Simulation summary

WRuAg2 (Ama2, No. 40) by HSE06 -> near-Fermi-level density of states (DOS, window half-width ≈ 0.2 eV) 0.325 states/eV per atom